Simulation summary

Task: estimate the MACE-MPA-0 (machine-learned potential) result for La3NiAg2 [P4/mmm, #123].
Answer: Hill-averaged shear modulus GH 10.22 GPa, Hill Young's modulus EH 28.68 GPa, single-crystal elastic constant C11 68.13 GPa, single-crystal elastic constant C12 35.64 GPa, single-crystal elastic constant C13 41.38 GPa and single-crystal elastic constant C33 69.10 GPa

Task: estimate the PET-OMat-S (machine-learned potential) result for NiPt5Fe2 [I4/mmm, #139].
Answer: Hill-averaged shear modulus GH 92.90 GPa, Hill Young's modulus EH 232.8 GPa, highest Gamma-point phonon wavenumber of the calculated cell 216.1 1/cm, ΔE_mix vs. Pm-3m Ni3Fe and Pm-3m Pt3Fe -16.60 meV per atom, ν_VRH 0.253 and longitudinal wave velocity of the polycrystalline aggregate 4.114 km/s

Q: What does PET-OMat-S (machine-learned potential) give for Ti2NbBi [P4/mmm, #123]?
A: The Hill-averaged shear modulus GH is 45.52 GPa, the Hill Young's modulus EH is 120.1 GPa, the single-crystal elastic constant C11 is 171.0 GPa, the single-crystal elastic constant C12 is 87.69 GPa, the single-crystal elastic constant C13 is 73.32 GPa and the single-crystal elastic constant C33 is 185.3 GPa.

Q: What does PET-MAD-S 1.6 (machine-learned potential) give for CdZnIn4O8 [R3m, #160]?
A: The Hill-averaged shear modulus GH is 44.66 GPa, the Hill Young's modulus EH is 121.8 GPa, the single-crystal elastic constant C11 is 236.0 GPa, the single-crystal elastic constant C12 is 123.8 GPa, the single-crystal elastic constant C13 is 105.0 GPa and the single-crystal elastic constant C33 is 210.6 GPa.

Q: What does SevenNet-0 (machine-learned potential) give for CdZrPbO5 [P-1, #2]?
A: The Hill-averaged shear modulus GH is 38.42 GPa, the Hill Young's modulus EH is 104.4 GPa, the ν_VRH is 0.359, the longitudinal wave velocity of the polycrystalline aggregate is 4.976 km/s, the transverse wave speed cT in a polycrystalline solid is 2.334 km/s and the θD from elastic constants is 321.2 K.

Task: estimate the PET-OMat-S (machine-learned potential) result for TaCuAl [P4/nmm].
Answer: Hill-averaged shear modulus GH 27.38 GPa, Hill Young's modulus EH 76.87 GPa, single-crystal elastic constant C11 145.6 GPa, single-crystal elastic constant C12 137.6 GPa, single-crystal elastic constant C13 105.1 GPa and single-crystal elastic constant C33 218.6 GPa

Task: estimate the PET-OMAD-S (machine-learned potential) result for CdMgZnS3 [Cc, #9].
Answer: Hill-averaged shear modulus GH 21.14 GPa, Hill Young's modulus EH 57.06 GPa, highest Gamma-point phonon wavenumber of the calculated cell 345.5 1/cm, ΔE_mix vs. Cc CdZn2S3 and Cc CdMg2S3 2.998 meV per atom, ν_VRH 0.349 and longitudinal wave velocity of the polycrystalline aggregate 4.937 km/s

Q: What does PET-OMat-S (machine-learned potential) give for Sr3PN [Cm, #8]?
A: The Hill-averaged shear modulus GH is 11.42 GPa, the Hill Young's modulus EH is 30.58 GPa, the highest Gamma-point phonon wavenumber of the calculated cell is 351.5 1/cm, the ν_VRH is 0.339, the longitudinal wave velocity of the polycrystalline aggregate is 3.599 km/s and the transverse wave speed cT in a polycrystalline solid is 1.776 km/s.

Task: estimate the PET-OMAD-S (machine-learned potential) result for Mg3STe2 [P-3m1].
Answer: Hill-averaged shear modulus GH 32.77 GPa, Hill Young's modulus EH 82.22 GPa, single-crystal elastic constant C11 94.24 GPa, single-crystal elastic constant C12 36.60 GPa, single-crystal elastic constant C13 35.39 GPa and single-crystal elastic constant C33 98.89 GPa

Q: What does Stillinger-Weber (force field) give for Cd6Se3Te2S [P31m, #157]?
A: The Hill-averaged shear modulus GH is 27.42 GPa, the Hill Young's modulus EH is 69.57 GPa, the highest Gamma-point phonon wavenumber of the calculated cell is 345.9 1/cm, the ΔE_mix vs. P3m1 Cd2SeTe and P3m1 Cd2SeS is -2.301 meV per atom, the ν_VRH is 0.269 and the longitudinal wave velocity of the polycrystalline aggregate is 3.901 km/s.

Q: What does PET-MAD-S 1.6 (machine-learned potential) give for Zn3Al3Sb2AsSe3 [Cm, #8]?
A: The Hill-averaged shear modulus GH is 30.00 GPa, the Hill Young's modulus EH is 75.95 GPa, the highest Gamma-point phonon wavenumber of the calculated cell is 356.2 1/cm, the ΔE_mix vs. R3m ZnAlAsSe and R3m ZnAlSbSe is 3.512 meV per atom, the ν_VRH is 0.266 and the longitudinal wave velocity of the polycrystalline aggregate is 4.526 km/s.

Task: estimate the PET-MAD-S 1.6 (machine-learned potential) result for Mg3Zn5S7Se [P3m1].
Answer: Hill-averaged shear modulus GH 27.04 GPa, Hill Young's modulus EH 71.38 GPa, single-crystal elastic constant C11 105.1 GPa, single-crystal elastic constant C12 50.82 GPa, single-crystal elastic constant C13 40.23 GPa and single-crystal elastic constant C33 122.1 GPa

Task: estimate the PET-OMAD-S (machine-learned potential) result for Ga6N3PAs2 [P31m].
Answer: Hill-averaged shear modulus GH 42.75 GPa, Hill Young's modulus EH 112.0 GPa, single-crystal elastic constant C11 147.9 GPa, single-crystal elastic constant C12 73.21 GPa, single-crystal elastic constant C13 57.09 GPa and single-crystal elastic constant C33 220.9 GPa

Task: estimate the MACE-MPA-0 (machine-learned potential) result for Sr2LaSbO6 [C2/m, #12].
Answer: Hill-averaged shear modulus GH 39.72 GPa, Hill Young's modulus EH 106.7 GPa, ν_VRH 0.343, longitudinal wave velocity of the polycrystalline aggregate 5.422 km/s, transverse wave speed cT in a polycrystalline solid 2.650 km/s and θD from elastic constants 354.6 K

Task: estimate the PET-OMat-S (machine-learned potential) result for SrTiN2 [I-42d, #122].
Answer: Hill-averaged shear modulus GH 32.53 GPa, Hill Young's modulus EH 87.68 GPa, single-crystal elastic constant C11 200.7 GPa, single-crystal elastic constant C12 69.59 GPa, single-crystal elastic constant C13 86.15 GPa and single-crystal elastic constant C33 83.99 GPa

Q: What does PET-OMat-S (machine-learned potential) give for NiZnSi [Imma]?
A: The Hill-averaged shear modulus GH is 52.08 GPa, the Hill Young's modulus EH is 136.3 GPa, the ν_VRH is 0.308, the longitudinal wave velocity of the polycrystalline aggregate is 5.646 km/s, the transverse wave speed cT in a polycrystalline solid is 2.971 km/s and the θD from elastic constants is 407.7 K.

Q: What does PET-OMat-S+D3(BJ) (machine-learned potential) give for Sb4Se4BrCl3 [P3m1, #156]?
A: The Hill-averaged shear modulus GH is 11.47 GPa, the Hill Young's modulus EH is 29.19 GPa, the single-crystal elastic constant C11 is 55.70 GPa, the single-crystal elastic constant C12 is 18.45 GPa, the single-crystal elastic constant C13 is 10.96 GPa and the single-crystal elastic constant C33 is 22.57 GPa.

Q: What does PET-MAD-S 1.6 (machine-learned potential) give for RuCuZn [P4/nmm, #129]?
A: The Hill-averaged shear modulus GH is 66.04 GPa, the Hill Young's modulus EH is 173.4 GPa, the single-crystal elastic constant C11 is 268.2 GPa, the single-crystal elastic constant C12 is 88.87 GPa, the single-crystal elastic constant C13 is 144.0 GPa and the single-crystal elastic constant C33 is 149.8 GPa.

Task: estimate the MACE-MPA-0+D3(BJ) (machine-learned potential) result for Al2TaNbO8 [Immm, #71].
Answer: Hill-averaged shear modulus GH 109.8 GPa, Hill Young's modulus EH 280.8 GPa, highest Gamma-point phonon wavenumber of the calculated cell 812.3 1/cm, ν_VRH 0.279, longitudinal wave velocity of the polycrystalline aggregate 7.709 km/s and transverse wave speed cT in a polycrystalline solid 4.272 km/s

Q: What does PET-OMAD-S (machine-learned potential) give for Ga5P3Sb2 [R3m, #160]?
A: The Hill-averaged shear modulus GH is 35.04 GPa, the Hill Young's modulus EH is 89.07 GPa, the single-crystal elastic constant C11 is 114.0 GPa, the single-crystal elastic constant C12 is 40.69 GPa, the single-crystal elastic constant C13 is 35.65 GPa and the single-crystal elastic constant C33 is 132.3 GPa.

Q: What does SevenNet-0 (machine-learned potential) give for Sn3Si5 [I-42m, #121]?
A: The Hill-averaged shear modulus GH is 21.92 GPa, the Hill Young's modulus EH is 58.64 GPa, the single-crystal elastic constant C11 is 84.08 GPa, the single-crystal elastic constant C12 is 48.73 GPa, the single-crystal elastic constant C13 is 48.76 GPa and the single-crystal elastic constant C33 is 80.91 GPa.

Task: estimate the PET-MAD-S 1.6 (machine-learned potential) result for Zr4Ru [I4/m].
Answer: Hill-averaged shear modulus GH 34.90 GPa, Hill Young's modulus EH 92.92 GPa, single-crystal elastic constant C11 134.0 GPa, single-crystal elastic constant C12 67.00 GPa, single-crystal elastic constant C13 69.60 GPa and single-crystal elastic constant C33 147.2 GPa

Q: What does PET-MAD-S 1.6 (machine-learned potential) give for KBrCl2 [R-3m, #166]?
A: The Hill-averaged shear modulus GH is 3.60 GPa, the Hill Young's modulus EH is 9.97 GPa, the single-crystal elastic constant C11 is 19.43 GPa, the single-crystal elastic constant C12 is 14.75 GPa, the single-crystal elastic constant C13 is 7.73 GPa and the single-crystal elastic constant C33 is 32.86 GPa.

Task: estimate the SevenNet-0 (machine-learned potential) result for ErMnCo4 [F-43m].
Answer: Hill-averaged shear modulus GH 30.69 GPa, Hill Young's modulus EH 84.63 GPa, single-crystal elastic constant C11 142.3 GPa, single-crystal elastic constant C12 103.6 GPa, single-crystal elastic constant C44 41.76 GPa and ν_VRH 0.379

Task: estimate the PET-OMAD-S (machine-learned potential) result for Ga4AlN5 [I-4, #82].
Answer: Hill-averaged shear modulus GH 102.5 GPa, Hill Young's modulus EH 259.1 GPa, single-crystal elastic constant C11 294.9 GPa, single-crystal elastic constant C12 111.3 GPa, single-crystal elastic constant C13 141.5 GPa and single-crystal elastic constant C33 265.3 GPa

Task: estimate the DFT (r2SCAN) result for CaTe2 [I4/mcm].
Answer: Hill-averaged shear modulus GH 22.33 GPa, Hill Young's modulus EH 56.22 GPa, single-crystal elastic constant C11 66.16 GPa, single-crystal elastic constant C12 49.74 GPa and single-crystal elastic constant C13 16.05 GPa

Q: What does DFT (PBEsol) give for ScHfPtZn [P4mm, #99]?
A: The Hill-averaged shear modulus GH is 52.63 GPa, the Hill Young's modulus EH is 138.6 GPa, the single-crystal elastic constant C11 is 173.3 GPa, the single-crystal elastic constant C12 is 111.2 GPa, the single-crystal elastic constant C13 is 97.71 GPa and the single-crystal elastic constant C33 is 172.4 GPa.

Q: What does PET-OMat-S (machine-learned potential) give for CsNaHgSe2 [I-4m2, #119]?
A: The Hill-averaged shear modulus GH is 8.85 GPa, the Hill Young's modulus EH is 22.65 GPa, the single-crystal elastic constant C11 is 39.01 GPa, the single-crystal elastic constant C12 is 8.44 GPa, the single-crystal elastic constant C13 is 9.49 GPa and the single-crystal elastic constant C33 is 24.33 GPa.

Task: estimate the DFT (PBEsol) result for MgLa2GeO6 [C2/m, #12].
Answer: Hill-averaged shear modulus GH 75.05 GPa, Hill Young's modulus EH 194.8 GPa, ν_VRH 0.298, longitudinal wave velocity of the polycrystalline aggregate 6.225 km/s and transverse wave speed cT in a polycrystalline solid 3.342 km/s

Q: What does PET-OMAD-S (machine-learned potential) give for Hg7S5Se2 [R3m]?
A: The Hill-averaged shear modulus GH is 13.48 GPa, the Hill Young's modulus EH is 37.37 GPa, the single-crystal elastic constant C11 is 78.36 GPa, the single-crystal elastic constant C12 is 44.84 GPa, the single-crystal elastic constant C13 is 40.15 GPa and the single-crystal elastic constant C33 is 85.05 GPa.

Q: What does PET-OMAD-S (machine-learned potential) give for PbSi9 [Imm2, #44]?
A: The Hill-averaged shear modulus GH is 40.91 GPa, the Hill Young's modulus EH is 104.5 GPa, the ν_VRH is 0.277, the longitudinal wave velocity of the polycrystalline aggregate is 6.110 km/s, the transverse wave speed cT in a polycrystalline solid is 3.395 km/s and the θD from elastic constants is 404.7 K.

Q: What does PET-OMat-S (machine-learned potential) give for Sc2Ru3Sn [P-3m1, #164]?
A: The Hill-averaged shear modulus GH is 69.61 GPa, the Hill Young's modulus EH is 181.4 GPa, the single-crystal elastic constant C11 is 241.1 GPa, the single-crystal elastic constant C12 is 102.7 GPa, the single-crystal elastic constant C13 is 113.8 GPa and the single-crystal elastic constant C33 is 242.0 GPa.